TaN/o-Hf₀.₅Zr₀.₅O₂/TaN stack in short circuit ((001)-oriented Pca2_1 film, Ta-terminated (111) electrodes), 8 cation planes thick, ordered alloy, rock-salt TaN strained to fit the film, abrupt single-domain model, polarization counted from cubic fluorite, polarized from bottom to top, with one O moved from the film's outermost layer into the electrode at the top interface, one per 79 Å², neutral cell, planes counted from the interface that the polarization points away from
functional: r²SCAN+rVV10
remark: not checked against measurements; an electrode reconstructed; the defect may be spread over several sites
LDOS at E_F (cation plane 7): 0.0087 per eV per cation

metal–ferroelectric–metal stack (P4mm PbZr₀.₅Ti₀.₅O₃ (001) film, TiC (001) electrodes, short-circuited), 17 cation planes thick, ending in (Zr,Ti)O2, ordered alloy, rock-salt TiC strained to fit the film, abrupt single-domain model, planes counted from the interface that the polarization points away from
functional: r²SCAN+rVV10
remark: not checked against measurements; the electrode is strained by up to 7.7%
LDOS at E_F (cation plane 7): 3.5e-07 per eV per cation
LDOS at E_F (cation plane 8): 1.5e-07 per eV per cation
LDOS at E_F (cation plane 9): 3.2e-06 per eV per cation
LDOS at E_F (cation plane 10): 4.5e-06 per eV per cation
LDOS at E_F (cation plane 11): 6.7e-05 per eV per cation
LDOS at E_F (cation plane 12): 0.00015 per eV per cation